niobium arsenide (I4₁md, #109), freestanding 2.95 nm thick membrane with (001) surface orientation, made, thickness: 20 atomic layers, termination: asymmetric (Nb on top), adsorbate: F (ordered, top side only), coverage: 8.3 atoms/nm² | PBEsol on rescaled r2SCAN geometries (remark: this method missed its lab check on elements' work functions) | work function (mean of the top and bottom faces) 5.38 eV
rutile TiO2 with 1 Y for Ti and 1 V for Ti in 16 formula units, lowest arrangement found, stress-free, space group P1 | r2SCAN+rVV10 (remark: not checked against measurements; the rutile cell can't hold a distortion that may lower it) | effective coordination number of V 4.6 | largest displacement of V from its ideal site 0.23 Å | mean bond length of Y 2.189 Å | shortest bond of Y 2.157 Å | effective coordination number of Y 6 | largest displacement of Y from its ideal site 0.14 Å
the aqueous oxidation of the Ge-Ge bond of Ge(GeH3)(OH)F-GeH3 (a cluster model of germanium) by HO2⁻, 3 further explicit waters, etchant at 1 mol/L, multistep oxidation | ωB97M-V/SMD//B3LYP-D4 (remark: this method missed its lab check) | Gibbs energy of the reactant complex relative to the separated reactants (25 °C) 1.2 kJ/mol | Gibbs energy of the first transition state relative to the separated reactants (Ge-O forms, 25 °C) 20.3 kJ/mol | Gibbs energy of the intermediate relative to the separated reactants (adduct, 25 °C) -14.5 kJ/mol | Gibbs energy of the product complex relative to the separated reactants (25 °C) -393.4 kJ/mol
ZrO₂(1̄11) (monoclinic, clean surface), N atom (in C2H6N; bonded to 2 C, and to Zr of the surface; N-C 1.43 to 1.45 Å, N-surface Zr 2.13 Å) of the adsorbed product of the step Hf(NMe2)3* → Hf(NMe2)2* + NMe2* (earlier: Hf(NMe2)4 dissociates at its bond to NMe2), adsorbate coverage of 0.75 per nm² | HSE06 ΔSCF on r2SCAN+rVV10 geometries (remark: its lab check passed, but had no case like this; the product may have lower forms) | core-level N 1s binding energy (from the vacuum level of the adsorbate-free surface, calibrated to one measured line) 402.68 eV
the gas-phase oxidative addition CoH(PF3)3 + SiH2Cl2 → CoH2(SiHCl2)(PF3)3 | r2SCAN-D4//ωB97X-D3(BJ) (remark: the same calculation in ωB97M-V missed its lab check on transition metals' reaction enthalpies) | reaction enthalpy at 298 K -148.1 kJ/mol
reaction H2* + Cl* → HCl* + H* on Si-terminated MnP-type RhSi(011) (axes b < a < c) precovered with 8.8 Cl per nm², slab area 1.58 × 10⁻¹⁴ cm² per cell | optB88-vdW//rev-vdW-DF2 (remark: not checked against measurements) | reaction energy (each species adsorbed separately) 0.06 eV
bare Cu(111), C atom (in C6H6N; bonded to H and 2 C; one of 4 alike) of the adsorbed product of the step aniline → NHPh* + H* (aniline dissociates at a bond to H), coverage 1.14 per nm² | RPBE ΔSCF on r2SCAN+rVV10 geometries (remark: not checked against measurements; the product may have lower forms) | core-level C 1s binding-energy shift (relative to C bonded to H and 2 C in gaseous aniline, C-C 1.39 to 1.40 Å, after adding the adsorbate-free surface's work function) -1.02 eV
α-cristobalite SiO2(101) with 4.9 single silanols per nm², band of the antisymmetric C-H stretch of CH3 bonded to N (the highest in wavenumber of 3 such; 3 modes per cell) at the reacting site after the step Hf-O-H* + SiH(NMe2)3 → Hf-O-SiH(NMe2)2* + HNMe2 (earlier: HfCl4 binds at O-H and loses Cl as HCl, then H2O replaces the grafted group's Cl with OH, releasing HCl (three times)), 1.6 nm² cell | PBEsol (remark: not checked against measurements; the product may have lower forms) | infrared intensity (per cell, field normal to the surface) 2.5 km/mol
periclase (magnesium oxide), boron-scandium pair (B(Mg)–Sc(Mg)), charge +2, Cs symmetry, local vibrational mode: the highest of 4 | PBEsol at r2SCAN's lattice (remark: its lab check passed, but had no case like this) | harmonic wavenumber 1139 cm-1
cobalt (P6₃/mmc, #194), sheared along [0001] on (112̄0), cell otherwise free to relax | r2SCAN (remark: the same calculation in PBEsol missed its lab check; this functional wrongly puts hcp cobalt above fcc, which may make its peak early; in PBEsol an instability sets in before the peak) | ideal shear strength (first peak of the true stress) 6.80 GPa
a-InGaO (In:Ga = 1:2), O atom (bonded to 3 Ga; 2.96 Å from the defect) at an O vacancy holding two H (charge +2; as one H on metal and a hydroxyl; the missing O was bonded to 3 Ga; nearest metals Ga at 1.8 Å, Ga at 2.3 Å, Ga at 2.7 Å, Ga at 3.0 Å and Ga at 3.0 Å) | LAK on r2SCAN geometries (remark: such values missed their lab check; a learned potential made the glass) | quadrupole coupling C_Q of ¹⁷O 6.18 MHz
otherwise H-covered Si(110), band of the symmetric Ge-H stretch of GeH3 bonded to Ge (one mode per cell) at the reacting site after the step Ge2H6(g) → Ge2H5* + H* (at two bonded surface atoms (bare Si and bare Si)), 1.3 nm² cell | r2SCAN+rVV10 (remark: the product may have lower forms) | mean length of the stretching bonds 1.529 Å | Cartesian force constant between the bond's two atoms (along the bond) 15.8 eV/Å²
reaction IrCp(CO)2* → Ir(CO)2* + (Cp)* on Ir(111) precovered with 1.2 (Cp) per nm², slab area 1.61 × 10⁻¹⁴ cm² per cell | rev-vdW-DF2 (remark: this method missed its lab check on clean surfaces' barriers; an adsorbate's ring lies on the surface, and has nearly left its metal) | activation barrier from the adsorbed reactant 0.51 eV
fourth transition state in the aqueous cleavage of the Si-O bond of Si(OSi(OH)3)F2-OSi(OH)3 (a cluster model of SiO2) by water (helped by H3PO4), 3 further explicit waters, etchant at 1 mol/L, associative path; at this point: Si-O breaks | ωB97M-V/SMD//B3LYP-D4 | Si-O Wiberg bond order (bond to the leaving group) 0.22 | intrinsic atomic orbital charge on the central Si 2.03 e | intrinsic atomic orbital charge on the leaving O -0.87 e
4H-silicon carbide, aluminum at the carbon position (Al(C)), at the h site of C, total magnetic moment 2 μ_B for q = +1 and 1 μ_B for q = 0 | r2SCAN (remark: the same atoms are lower as another defect; the spin is unsure; such barriers missed their lab check, and real ones can be far lower) | Marcus capture barrier (electron capture at charge +1) 1.14 eV | Marcus capture barrier (hole capture at charge 0) 0.31 eV
Si₄O₅N₂/Si(001), O atom (bonded to 2 Si at 1.60 to 1.61 Å with an angle of 153°; 3.2 Å from the defect's centre; 2.8 Å into the amorphous Si4O5N2 from the interface) at a Si dangling bond (backed by three Si, a model of the Pb1 centre) with added F (charge 0; 0.4 Å into the Si from the interface) in a stack | HSE06 ΔSCF (remark: atoms' shifts narrowly missed their lab check; one small model of the interface) | core-level O 1s binding-energy shift (relative to the mean line inside the amorphous Si4O5N2 without the defect) -0.41 eV
GaN(101̄0) with every surface Ga capped by one NH₂ and every surface N by one H, reaction N-GaCl2* + NH3 → N-GaCl(NH2)* + HCl (co-reactant's ligand exchange; following N-H* + GaCl3 → N-GaCl2* + HCl; the grafted Ga is bonded to one N and one NH2 of the surface), simulation box cross-sectional area: 0.99 nm2 | transition-state theory on r2SCAN+rVV10 (remark: this method missed its lab check on barriers; a higher saddle may lie on the way; the products lie above the transition state) | log10 of the rate of crossing the barrier in s⁻¹ (from the gas at 1 Torr, per free site, 100 °C) -2.9 | log10 of the rate of crossing the barrier in s⁻¹ (from the gas at 1 Torr, per free site, 200 °C) -2.0 | log10 of the rate of crossing the barrier in s⁻¹ (from the gas at 1 Torr, per free site, 300 °C) -1.3 | log10 of the rate of crossing the barrier in s⁻¹ (from the gas at 1 Torr, per free site, 400 °C) -0.8 | log10 of the rate constant of crossing the barrier in s⁻¹ (from the adsorbed state, 100 °C) 1.3 | log10 of the rate constant of crossing the barrier in s⁻¹ (from the adsorbed state, 200 °C) 3.4
Al₈Mo₃ (C2/m, #12), carbon-vacancy pair (Cᵢ–Vac(Al)), V_Al on Wyckoff 4i with nearest neighbor Al at 2.68 Å, β = 101° | r2SCAN (remark: it's magnetic in only some functionals) | relaxation volume (220-site supercell) 3.0 Å³ | distance from the defect atom to the nearest Mo atom 1.95 Å | distance from the C defect atom to the center of the vacant site 1.88 Å
*HCOOH → *HCOO + *H on CO*-precovered Ru(0001), 5.9 CO* nm⁻², slab area 1.02 × 10⁻¹⁴ cm² per cell | rev-vdW-DF2 (remark: this method missed its lab check on clean surfaces' barriers; any barrier to entering the layer is left out) | energy of the transition state relative to the gas-phase reactant -0.59 eV
β-Si₃N₄(101̄0) functionalized with NH₂ at 4.5/nm² and NH at 4.5/nm², band of the N-H stretch of hydrogen-bonded NH2 bonded to Hf and Si (one mode per cell) at the reacting site after the step N-H* + HfCl4 → N-HfCl3* + HCl, computational cell 1.3 nm² in area | PBEsol (remark: such values missed their lab check in r2SCAN+rVV10; the product may have lower forms) | harmonic wavenumber 2813 cm-1
reactant complex of the gas-phase ligand exchange SiH(N(CH3)2)3 + Zn(C2H5)2 → SiH(CH2CH3)(N(CH3)2)2 + Zn(N(CH3)2)(C2H5), total electron spin 0 | PW6B95-D3(BJ)//ωB97X-D3(BJ) (remark: not checked against measurements) | enthalpy at 298 K relative to the separated reactants -42.3 kJ/mol
otherwise clean InN(10-10), reaction C2H5* → H* + C2H4(g) (β-hydride elimination; the group's β H atom goes to a surface N atom that is three or more bonds from its site) at two bonded surface atoms (In-C2H5 and N-H), 1.61 nm² cell | transition-state theory on r2SCAN+rVV10 (remark: not checked against measurements) | log10 of the rate constant of crossing the barrier in s⁻¹ (400 °C) 5.9 | log10 of the rate constant of crossing the barrier in s⁻¹ (550 °C) 7.3 | log10 of the rate constant of crossing the barrier in s⁻¹ (700 °C) 8.3
copper dialuminide (I4/mcm, #140), interstitial N paired with Ru substituting for Cu, θ-phase, 96 lattice sites per supercell, pair distance 3.22 Å, sharing 2 host neighbours, N sitting next to 4 Al atoms | RPBE on rescaled r2SCAN geometries (remark: not checked against measurements) | binding energy (positive if they attract) -0.103 eV
ordered Ga₀.₇₅Al₀.₂₅P (P4̄3m, #215), palladium at the aluminum position (Pd(Al)), atomically ordered alloy, each species in equilibrium with its pure elemental phase | rev-vdW-DF2 with HSE06 band edges (remark: not checked against measurements) | formation energy with Fermi level in mid gap 2.36 eV | most stable charge with Fermi level in mid gap -1 e
SiH₃N(CH₃)₂ adsorbed on Si-terminated NbSi₂(101̄2) precovered with 9.1 Cl per nm², slab area 1.53 × 10⁻¹⁴ cm² per cell | optB88-vdW//rev-vdW-DF2 (remark: the same calculation in rev-vdW-DF2 missed its lab check on clean surfaces; the surface itself rearranges; an adsorbed state may be short-lived; it may split as it lands; the layer has a lower arrangement that the search missed; the search may have missed a lower arrangement of the layer; may include a further rebuilding of the surface; it binds differently on the clean surface) | change in adsorption energy from the clean surface (positive if weaker) 0.90 eV
gaseous AsCl2(OiPr)⁺, doublet, cation of: dichloro(isopropoxy)arsine | ωB97X-D3(BJ) (remark: the ion is at best metastable) | highest Hirshfeld spin population on one Cl atom 0.17 | Hirshfeld spin population on the isopropoxo ligand 0.23
short-circuited TiN(111)/Hf₀.₅Zr₀.₅O₂(001)/TiN(111) capacitor with a polar Pca2_1 film and Ti-terminated electrodes, 8 cation planes thick, ordered alloy, rock-salt TiN strained to fit the film, single domain, polarization counted from cubic fluorite, with Ga in place of all the outermost cations and 1/2 O removed for each outermost cation at its top interface, polarized away from the top interface | LDA on r2SCAN+rVV10 geometries (remark: the same calculation in HSE06 missed its lab check; an interface reacted; the film became distorted at an interface) | electron barrier (interface that the polarization points away from) 1.92 eV | electron barrier (interface that the polarization points toward) 0.24 eV | hole barrier (interface that the polarization points away from) 2.10 eV | hole barrier (interface that the polarization points toward) 3.77 eV
Mo((CH3)3CN)2(N(CH3)2)2 adsorbed on Si-terminated tetragonal MoSi2(112) precovered with 2.4 N(CH3)2 per nm², slab area 1.65 × 10⁻¹⁴ cm² per cell | RPBE//rev-vdW-DF2 (remark: the same calculation in rev-vdW-DF2 missed its lab check on clean surfaces) | adsorption energy (negative if bound) 1.95 eV
SiH₂Cl₂ on CH₃CH(CH₃)O-covered C54 TiSi₂(111) (Si-terminated, initially 4.4 CH₃CH(CH₃)O/nm²), slab area 1.36 × 10⁻¹⁴ cm² per cell | rev-vdW-DF2 (remark: the surface itself rearranges; the layer rearranges into a lower form than its reference; an adsorbed state may be short-lived; the search may have missed a lower arrangement of the layer) | longest Cl-Si bond length within the adsorbate 2.06 Å | Si-H bond length within the adsorbate 1.48 Å
cubic yttria, fluorine-zirconium pair (F(O)–Zr(Y)), charge -2, on the Y site with 6 O at 2.25 to 2.33 Å, atom: F with 4 Y at 2.30 to 2.41 Å and 5 O at 2.57 to 2.71 Å, part of the defect | r2SCAN (remark: the ground state's spin is unsure) | Bader charge of F (ground state) -0.87 e
the reaction TiCpCl3* + SiCl3* → TiCpCl2* + SiCl4* on Si/Ti-terminated Ti5Si3(0001) | r2SCAN+rVV10//rev-vdW-DF2 (remark: the same calculation in rev-vdW-DF2 missed its lab check; run without spin, with rev-vdW-DF2's change with spin added; the program warned about an electronic state; close to its periodic image, so may depend on the cell's size; only an estimate, as no saddle converged) | activation barrier from the separately adsorbed reactants 2.10 eV
B-Nb2O5 (C2/c), interstitial K | HSE06 (remark: a lower state may be missing; not converged with the cell's size; the host's gap is unsure; this method missed its lab check) | transition level above valence band (+1/0) 3.97 eV | transition level below conduction band (+1/0) 0.12 eV